Simulation summary

| Formula | Space group | System | Functional | Remark | Result |
|---|---|---|---|---|---|
| wurtzite AlN | P6₃mc, no. 186 | pair made of a B atom occupying an Al lattice site and an O atom occupying a N lattice site, charge 0, spin 1/2, about Cs symmetry, nucleus: Al with 4 N at 1.87 to 1.92 Å, 3.09 Å from the atom with the most spin, mean of 2 alike | PBEsol on HSE06 geometries | - | Voronoi spin population of the atom 0.014 electrons |
| surface-fluorinated monoclinic ZrO₂(1̄11) (F coverage: 18.0 atoms/nm²) | - | reaction Zr(CH3)2* + F* + CH4(g) → Zr(CH3)3* + HF(g) at a top Zr atom (originally bonded to 6 F; already out on the surface, 6.4 Å from its lattice site), surface: rebuilt, cell area: 1.33 nm² | rev-vdW-DF2//r2SCAN+rVV10 | not checked against measurements; includes a rearrangement of the surface; the last uptake includes an O atom's return to its site; the surface has many rebuilt forms, and lower ones may exist; the surface is metastable, as it has a lower form | reaction energy ΔE for taking up the ligand 2.24 eV |
| reaction Ru(cyclo[CH2CHCHCHCHCH])(CO)3* → Ru(CO)3* + cyclo[CH2CHCHCHCHCH]* on Ru/Si-terminated CsCl-type RuSi(110) | - | - | harmonic transition-state theory on optB88-vdW//rev-vdW-DF2 | the same calculation in rev-vdW-DF2 missed its lab check on barriers; an adsorbate's ring lies on the surface, and has nearly left its metal; only an estimate, as no saddle converged | log10 of the rate constant of the forward reaction in s⁻¹ at 200 °C 9.1; log10 of the rate constant of the forward reaction in s⁻¹ at 300 °C 9.9; log10 of the rate constant of the forward reaction in s⁻¹ at 400 °C 10.4 |
| β-Si₃N₄(0001) surface with 6.0 NH₂/nm² and 6.0 NH/nm² | - | reaction N-H* + [Cu(iPr-amd)]2 → N-Cu2(iPr-amd)* + HiPr-amd (first ligand exchange; iPr-amd = N,N'-diisopropylacetamidinato), 1.50 nm² supercell | r2SCAN+rVV10 | - | net change over the step in the simulation cell's out-of-plane dipole (positive outwards, initial surface to final surface, any gas-phase product removed) -0.05 e Å |
| wurtzite AlN with Mg on 16.7% of the cation sites and Hf on 16.7% of the cation sites | - | (0001) film at +1% biaxial strain, one quasi-random Al32Mg8Hf8N48 cell, lowest unconstrained path found for polarization reversal in 48 formula units | r²SCAN | not checked against measurements | ferroelectric switching energy barrier 57.0 meV per formula unit |
| orthorhombic Sb₂Se₃ | Pnma, no. 62 | Mg atom occupying a Sb lattice site, 4c Wyckoff site, 6 Se neighbors, mean distance 2.95 Å | r2SCAN+rVV10 | - | net atomic charge of Mg from Bader analysis, defect charge state +1 1.66 e; net atomic charge of Mg from Bader analysis, defect charge state -1 1.66 e |
| amorphous oxide of In and Zn in the atomic ratio 2:1 | - | O atom (bonded to 1 In and 3 Zn at 1.94 to 2.20 Å), sample 7, generated by quenching, no defect introduced | r²SCAN | such values missed their lab check; a learned potential made the glass | ¹⁷O quadrupole coupling constant (C_Q) 3.74 MHz; asymmetry η_Q of the quadrupole coupling tensor 0.17 |
| diamond (C) | - | pair made of Be at a substitutional site and Mg at a substitutional site, lowest-energy structure taken separately for each charge | DD-r2SCAN | - | defect relaxation volume for q = 0 10.4 Å^3; dE_f/dε for biaxial strain in the (001) plane, tension positive, q = 0 -544 meV/%; dE_f/dε for uniaxial stress ∥ [110] (ε > 0 in tension, q = 0, min. over orientations) -306 meV/%; strain sensitivity of the defect formation energy under [110] uniaxial tensile stress, signed maximum over orientations (q = 0) -232 meV/% |
| pristine m-ZrO₂(001) | - | ordered monolayer of the amine C6H7N (R-NH2 → RNH2*, R = phenyl) | BEEF-vdW on rev-vdW-DF2 geometries | this kind of calculation missed its lab check; at one density or more, includes a rearrangement of the surface | grafting density that minimizes the energy per molecule (candidates 2.48 and 3.73) 2.48 molecules/nm² |
| α-AlF₃(011̄2) at the hexacoordinated surface site | - | reaction Al(THF)* + THF(g) → Al(THF)2* at a top Al atom (originally bonded to 6 F), 1.92 nm² surface cell | ωB97M-V//r2SCAN+rVV10 | not checked against measurements; a state may be metastable | reaction energy ΔE for taking up the ligand -0.22 eV |
| gas-phase ion-pair formation e⁻ + AuMe(PMe3) → AuMe⁻ + PMe3⁺ + e⁻ | - | - | CCSD(T)//ωB97X-D3(BJ) | not checked against measurements | 0 K thermochemical limit for the reaction 9.22 eV |
| gas-phase oxygen transfer Ir(EtCp)(CO) + N2O → IrO(EtCp)(CO) + N2 | - | - | transition-state theory with Eckart tunneling on PW6B95-D3(BJ)//ωB97X-D3(BJ) | the same calculation in ωB97M-V missed its lab check on rates; needs a change of spin, so may be far slower; another path, which needs no crossing of spins, may set the rate; overstated, as the saddle lies below the reactants; strong spin-orbit coupling is left out; a far lower saddle may exist | decadic logarithm of the infinite-pressure rate coefficient in cm³ s⁻¹ molecule⁻¹ for the singlet route at 100 °C -12.8; decadic logarithm of the infinite-pressure rate coefficient in cm³ s⁻¹ molecule⁻¹ for the singlet route at 200 °C -13.2; decadic logarithm of the infinite-pressure rate coefficient in cm³ s⁻¹ molecule⁻¹ for the singlet route at 300 °C -13.5; decadic logarithm of the infinite-pressure rate coefficient in cm³ s⁻¹ molecule⁻¹ for the singlet route at 400 °C -13.7 |